* diffusion of the pair of substitutional As and a vacancy on Si sites along the Σ5 (210)[001] symmetric tilt grain boundary in diamond-cubic Si, net charge 0 e: r2SCAN meta-GGA (remark: not checked against measurements) change in defect formation energy on segregation from bulk Si (negative values favour segregation) -1.19 eV